Q: What does rev-vdW-DF2//r²SCAN+rVV10 give for bis(acetylacetonato)dioxomolybdenum adsorbed on clean (110) surface of tungsten (supercell area of 1.48 nm²) (remark: this method missed its lab check on desorption; the adsorbed molecule has a nearly broken bond)?
A: The molecular adsorption energy (negative if bound) is -5.32 eV.

Task: estimate the r²SCAN+rVV10 result for MoO2Cl2 adsorbed on clean C54-TiSi2(001) surface (supercell area of 1.57 nm²) (remark: not checked against measurements; the slab has a lower form).
Answer: molecular adsorption energy (negative if bound) -5.51 eV

Q: What does optB88-vdW//r²SCAN+rVV10 give for tricarbonyl(2,3-dimethylbutadiene)ruthenium adsorbed on a full inhibitor layer of acetic acid (bound by AcOH → C2H3O2* + ½ H2; 7.6 per nm²), less one molecule per cell, on clean (0001) surface of ruthenium (supercell area of 1.57 nm²) (remark: not checked against measurements)?
A: The molecular adsorption energy (negative if bound) is -0.64 eV.

Task: estimate the HSE06-D3(BJ)//r²SCAN+rVV10 result for bis(ethylcyclopentadienyl)ruthenium adsorbed on a full inhibitor layer of butylphosphonic acid (bound by BuPO3H2 + H* → PC4H10O3* + H2; 5.1 per nm²) on Si(100) (2×1) reconstructed surface with every dimer atom capped by one H (supercell area of 1.18 nm²) (remark: not checked against measurements).
Answer: molecular adsorption energy (negative if bound) -0.61 eV

Q: What does r²SCAN+rVV10 give for tetrakis(dimethylamido)hafnium adsorbed on a full inhibitor layer of ethanol (bound by EtOH → C2H5O* + ½ H2; 4.7 per nm²) on clean (111) surface of copper (supercell area of 1.48 nm²) (remark: not checked against measurements)?
A: The molecular adsorption energy (negative if bound) is -0.64 eV.

Task: estimate the r²SCAN+rVV10 result for MoCl5 adsorbed on a full inhibitor layer of 3-hexyne (bound by hexyne → C6H9* + ½ H2; 3.3 per nm²), less one molecule per cell, on clean (110) surface of molybdenum (supercell area of 1.54 nm²) (remark: not checked against measurements).
Answer: molecular adsorption energy (negative if bound) -5.07 eV

Task: estimate the r²SCAN+rVV10 result for MoCl5 adsorbed on a full inhibitor layer of ethanol (bound by EtOH → C2H5O* + ½ H2; 6.7 per nm²) on clean TiN(100) surface (supercell area of 1.78 nm²) (remark: not checked against measurements; the adsorbed precursor is ionized, so this holds only at about one per cell).
Answer: molecular adsorption energy (negative if bound) -1.58 eV

Q: What does optB88-vdW//r²SCAN+rVV10 give for MoO2Cl2 adsorbed on a full inhibitor layer of aniline (bound by aniline → C6H6N* + H*; 1.4 per nm²), less one molecule per cell, on dried amorphous SiO2, with strained, exposed Si and 1.4 free OH per nm² (1.45 nm² cell) (remark: not checked against measurements; one patch of a glass that a learned potential made; the slab has a lower form)?
A: The molecular adsorption energy (negative if bound) is -0.91 eV.

Task: estimate the HSE06-D3(BJ)//r²SCAN+rVV10 result for HfCl4 adsorbed on a full inhibitor layer of butyltrihydroxysilane (bound by Si(nBu)(OH)3 + NH2* → SiC4H11O3* + NH3; 3.4 per nm²) on amorphous Si3N4 with 4.3 NH2 and 4.3 NH per nm² (1.16 nm² cell) (remark: not checked against measurements; includes a rearrangement of the surface; it binds more strongly between the inhibitors; one patch of a glass that a learned potential made; the slab has a lower form).
Answer: molecular adsorption energy (negative if bound) -1.04 eV

Q: What does optB88-vdW//r²SCAN+rVV10 give for bis(cyclopentadienyl)dimethylhafnium adsorbed on a full inhibitor layer of acetylacetone (enol) (bound by Hacac + OH* → C5H7O2* + H2O; 3.3 per nm²) on a-HfO2 with a surface OH coverage of 6.7 per nm² (supercell area of 1.19 nm²) (remark: not checked against measurements; one patch of a glass that a learned potential made)?
A: The molecular adsorption energy (negative if bound) is -0.85 eV.

Task: estimate the HSE06-D3(BJ)//r²SCAN+rVV10 result for trichloro(cyclopentadienyl)hafnium adsorbed on amorphous WO3 with 4.1 OH/nm² (model of the native oxide on W) (supercell area of 1.46 nm²) (remark: not checked against measurements; one patch of a glass that a learned potential made).
Answer: molecular adsorption energy (negative if bound) -1.34 eV

Q: What does r²SCAN+rVV10 give for MoO2Cl2 adsorbed on a full inhibitor layer of methanesulfonic acid (bound by MeSO3H + OH* → CH3SO3* + H2O; 3.6 per nm²), less one molecule per cell, on a-Al2O3 with a surface OH coverage of 7.2 per nm² (supercell area of 1.11 nm²) (remark: not checked against measurements; includes a rearrangement of the surface; one patch of a glass that a learned potential made; the slab has a lower form)?
A: The molecular adsorption energy (negative if bound) is -1.29 eV.